DFT results

## non-crystalline Ga-Zn oxide of metal composition Ga:Zn = 1:1, Zn atom (neighbours O at 1.91, 1.98, 2.00 and 2.04 Å; nearest metal Ga at 3.11 Å; 2.27 Å from the defect) at interstitial H (charge +1; as a hydroxyl; nearest metals Zn at 2.3 Å, Ga at 2.3 Å, Zn at 2.4 Å, Ga at 2.6 Å and Ga at 2.6 Å)
LAK ΔSCF on r2SCAN geometries results
remark: not checked against measurements; a learned potential made the glass; without the cell's charged background, about 0.2 eV higher per unit of positive charge
core-level Zn 2p binding-energy shift (relative to its element's mean in the defect-free film): 0.12 eV

## a-In–Ga–Zn–O with cation ratio In:Ga:Zn = 3:2:1, Zn atom (neighbours O at 1.93, 1.97 and 2.03 Å; H at 1.64 Å; nearest metal Zn at 3.12 Å; 1.64 Å from the defect) at an O vacancy holding one H (charge +1; as H on metal; the missing O was bonded to 1 In, 1 Ga and 1 Zn; nearest metals Ga at 1.8 Å, Zn at 1.9 Å, In at 2.3 Å, Ga at 3.2 Å and Ga at 3.5 Å)
HSE06 ΔSCF on r2SCAN geometries results
remark: not checked against measurements; a learned potential made the glass; without the cell's charged background, about 0.2 eV higher per unit of positive charge
core-level Zn 2p binding-energy shift (relative to its element's mean in the defect-free film): 0.49 eV

## a-In–Ga–Zn–O with cation ratio In:Ga:Zn = 1:3:6, Zn atom (with a share of the trapped electrons; neighbours O at 1.96, 2.00 and 2.17 Å; nearest metal Zn at 2.57 Å; 1.63 Å from the defect) at an O vacancy (charge 0; the missing O was bonded to 4 Zn; nearest metals Zn at 1.6 Å, Zn at 1.8 Å, Zn at 1.9 Å, Zn at 2.6 Å and Ga at 3.5 Å)
HSE06 ΔSCF on r2SCAN geometries results
remark: not checked against measurements; a learned potential made the glass
core-level Zn 2p binding-energy shift (relative to its element's mean in the defect-free film): -0.12 eV

## non-crystalline In-Zn oxide of metal composition In:Zn = 1:3, Zn atom (neighbours O at 2.00, 2.02 and 2.08 Å; H at 1.62 Å; nearest metal Zn at 2.68 Å; 1.62 Å from the defect) at an O vacancy with one H 3.0 Å away (charge -1; as H on metal; the missing O was bonded to 1 In and 3 Zn; the metals nearest to the vacant site are Zn at 1.4 Å, Zn at 1.5 Å, In at 2.1 Å, Zn at 2.5 Å and Zn at 3.2 Å)
LAK ΔSCF on r2SCAN geometries results
remark: not checked against measurements; a learned potential made the glass; it may ionize in a larger cell; metals trap two of the electrons, and in HSE06 such forms are almost never as stable as charge +1; without the cell's charged background, about 0.2 eV higher per unit of positive charge
core-level Zn 2p binding-energy shift (relative to its element's mean in the defect-free film): 0.31 eV

## non-crystalline Ga-Zn oxide of metal composition Ga:Zn = 1:5, Zn atom (neighbours O at 1.92, 1.95 and 1.96 Å; H at 1.57 Å; nearest metal Zn at 2.93 Å; 1.57 Å from the defect) at interstitial H (charge -1; as H on metal; nearest metals Zn at 1.6 Å, Zn at 1.7 Å, Zn at 2.8 Å, Zn at 3.1 Å and Zn at 3.2 Å)
r2SCAN ΔSCF results
remark: not checked against measurements; a learned potential made the glass; usually not the lowest form at this charge; includes a lasting rearrangement of the glass; without the cell's charged background, about 0.2 eV higher per unit of positive charge
core-level Zn 2p binding-energy shift (relative to its element's mean in the defect-free film): -0.36 eV

## non-crystalline In-Zn oxide of metal composition In:Zn = 2:1, Zn atom (neighbours O at 1.92, 1.94 and 2.02 Å; H at 1.62 Å; nearest metal Zn at 2.61 Å; 1.62 Å from the defect) at interstitial H (charge -1; as H on metal; nearest metals Zn at 1.6 Å, Zn at 1.7 Å, In at 2.9 Å, In at 3.3 Å and Zn at 3.6 Å)
LAK ΔSCF on r2SCAN geometries results
remark: not checked against measurements; a learned potential made the glass; usually not the lowest form at this charge; includes a lasting rearrangement of the glass; without the cell's charged background, about 0.2 eV higher per unit of positive charge
core-level Zn 2p binding-energy shift (relative to its element's mean in the defect-free film): 0.27 eV

## amorphous In-Ga-Zn oxide (In:Ga:Zn = 1:4:1), nearest metal to an H on metal at interstitial H (charge -1)
HSE06 ΔSCF on r2SCAN geometries results
remark: not checked against measurements; a learned potential made the glass; without the cell's charged background, about 0.2 eV higher per unit of positive charge; some sites include a lasting rearrangement of the glass; most sites probably have a lower form
core-level Zn 2p binding-energy shift (relative to its element's mean in the defect-free film, lowest of 5 sites where that is Zn): -0.35 eV
core-level Zn 2p binding-energy shift (relative to its element's mean in the defect-free film, highest of 5 sites where that is Zn): 0.53 eV

## non-crystalline In-Zn oxide of metal composition In:Zn = 1:5, nearest metal to an H on metal at interstitial H (charge -1)
r2SCAN ΔSCF results
remark: not checked against measurements; a learned potential made the glass; without the cell's charged background, about 0.2 eV higher per unit of positive charge; some sites aren't minima in HSE06; some sites include a lasting rearrangement of the glass; most sites probably have a lower form
core-level Zn 2p binding-energy shift (relative to its element's mean in the defect-free film, mean over 22 sites where that is Zn): 0.11 eV
core-level Zn 2p binding-energy shift (relative to its element's mean in the defect-free film, lowest of 22 sites where that is Zn): -0.36 eV
core-level Zn 2p binding-energy shift (relative to its element's mean in the defect-free film, highest of 22 sites where that is Zn): 0.67 eV
core-level Zn 2p binding-energy shift (relative to its element's mean in the defect-free film, mean over the 19 sites where it's bonded to 3 O and 1 H): 0.09 eV
core-level Zn 2p binding-energy shift (relative to its element's mean in the defect-free film, mean over the 3 sites where it's bonded to 4 O and 1 H): 0.20 eV